Computed values

[HSE] ZrPd2Si2 in I4/mmm, V_{Zr}^0 defect, 25-atom cell: near-Fermi-level density of states (DOS, window half-width ≈ 0.4 eV) = 0.447 states/eV per atom